According to DFT (PBEsol), TlPtSbO6 [P312] has a density of states within about 0.2 eV of the Fermi energy of 0.152 states/eV per atom. According to DFT (PBEsol), Y3Ir2AgIn3 [P-62m] (under 2 GPa) has a density of states within about 0.2 eV of the Fermi energy of 0.635 states/eV per atom. According to DFT-LDA, Sr2PtAl [R3m] ((0001) plane strained biaxially by +2.4%, remaining dimensions unchanged) has a density of states within about 0.2 eV of the Fermi energy of 0.835 states/eV per atom and a mean magnitude of the group velocity on the Fermi surface of 4.217 10⁵ m/s. At the hybrid DFT (HSE06) level, CaPdIn6 [P4/mmm] shows a density of states within about 0.2 eV of the Fermi energy of 0.256 states/eV per atom.